Simulation summary

* GB diffusion of Ir in the Σ5 (310)[001] symmetric tilt GB of fcc Rh: DFT (PBEsol) (remark: the same calculation in r2SCAN missed its lab check) segregation energy from its most stable site in bulk Rh (negative if bound) -0.05 eV
* interfacial diffusion of Be along the Ti-terminated Rh(111)–TiN(111) coincidence boundary, periodic interface cell with 16:13 surface cells, 13.9° between the lattices, TiN strain -0.4% × -0.4%: r2SCAN meta-GGA (remark: this method missed its lab check; an idealized interface; metastable, as the host can rebuild around the defect) segregation energy from its most stable site in bulk Rh (negative if bound) -0.05 eV
* W transport along the coincidence interface of Rh(111) with α-Al₂O₃(0001), Al-terminated, periodic interface cell with 3:1 surface cells, 30° between the lattices, Al₂O₃ strain -2.2% × -2.2%: RPBE (remark: the same calculation in r2SCAN missed its lab check; an idealized interface; the cell's two interfaces act on each other across the thin layer) segregation energy from its most stable site in bulk Rh (negative if bound) -0.32 eV